Simulation summary

r²SCAN+rVV10 gives BiRbPo$_2$ (R$\bar{3}$m) an electrons per atom (filled shells, Po 6p) of 4.6 and a band centre from the valence band top (filled shells, Po 6p) of -1.26 eV.
r²SCAN+U gives V$_2$TaSnO$_8$ (Cmmm) an electrons per atom (filled shells, Sn 5s) of 0.6, a band centre from the Fermi level (filled shells, Sn 5s) of -8.44 eV, an electrons per atom (filled shells, Sn 5p) of 0.8, a band centre from the Fermi level (filled shells, Sn 5p) of -6.12 eV, an electrons per atom (filled shells, Ta 5d) of 2.2 and a band centre from the Fermi level (filled shells, Ta 5d) of -5.88 eV.
r²SCAN gives InAu$_4$Y$_5$ (P4/mmm) an electrons per atom (filled shells, In 5p) of 2.4 and a band centre from the Fermi level (filled shells, In 5p) of -2.12 eV.
r²SCAN+rVV10 predicts that CaBaAsF (P4/nmm) has an electrons per atom (filled shells, F 2p) of 5.7 and a band centre from the valence band top (filled shells, F 2p) of -4.99 eV.
r²SCAN predicts that AgCuMg$_2$As$_2$ (Pm) has an electrons per atom (filled shells, Cu 3d) of 9.8, a band centre from the Fermi level (filled shells, Cu 3d) of -3.96 eV, an electrons per atom (filled shells, Ag 4d) of 9.8, a band centre from the Fermi level (filled shells, Ag 4d) of -6.15 eV, an electrons per atom (filled shells, As 4s) of 1.8 and a band centre from the Fermi level (filled shells, As 4s) of -11.59 eV.
r²SCAN predicts that AlMn$_2$YC (Cmcm) has an electrons per atom (filled shells, Y 4d) of 2.1, an electrons per atom (filled shells, Mn 3d) of 5.7, a band centre from the Fermi level (filled shells, Mn 3d) of -2.73 eV, an electrons per atom (filled shells, Al 3p) of 2.5, a band centre from the Fermi level (filled shells, Al 3p) of -2.58 eV and an electrons per atom (filled shells, C 2p) of 3.3.
r²SCAN gives Ir$_5$W$_4$Ta (P4/mmm) an electrons per atom (filled shells, Ta 5d) of 4.0, a band centre from the Fermi level (filled shells, Ta 5d) of -2.77 eV, an electrons per atom (filled shells, W 5d) of 4.9, a band centre from the Fermi level (filled shells, W 5d) of -3.27 eV, an electrons per atom (filled shells, Ir 5d) of 7.8 and a band centre from the Fermi level (filled shells, Ir 5d) of -3.62 eV.
r²SCAN+rVV10 predicts that Bi$_2$BaSb (P4/mmm) has an electrons per atom (filled shells, Ba 5p) of 6.0, a band centre from the Fermi level (filled shells, Ba 5p) of -13.54 eV, an electrons per atom (filled shells, Bi 6s) of 1.9, a band centre from the Fermi level (filled shells, Bi 6s) of -10.67 eV, an electrons per atom (filled shells, Bi 6p) of 3.4 and a band centre from the Fermi level (filled shells, Bi 6p) of -2.30 eV.